Calculated properties

According to r2SCAN, a freestanding 0.66-nm-thick (112)-oriented thin film of NbP (space group No. 109) (non-symmetric slab, 6 layers of atoms, niobium-terminated upper face decorated with ordered nitrogen adatoms at an areal density of 3.4 nm⁻²) (remark: magnetic here, unlike the bulk, perhaps spuriously) has a z(N) − z(highest film atom) of 0.98 Å, a shortest N–P adsorbate–substrate distance of 1.72 Å and a shortest N–Nb adsorbate–substrate distance of 2.05 Å.